We ran RPBE//r2SCAN+rVV10 on the reaction N-H* + ZrCp(NMe2)3 → N-Zr(C5H5)(NMe2)2* + HNMe2 (first ligand exchange) on α-cristobalite SiO2(101) with 4.9 NH2 per nm² (1.63 nm² cell) (remark: not checked against measurements; the surface is metastable, as it has a lower form) and found that its energy of adsorption of the unreacted species (exothermic taken as negative) is 0.57 eV, its ΔE_rxn (separated reactants → separated products) is 0.19 eV, its final-state energy with the by-product desorbed, referenced to the isolated reactants (best site found) is 0.29 eV, its ΔE (separated reactants → adsorbed products, before desorption) is 1.14 eV and its desorption energy E_des of the gaseous product is -0.95 eV.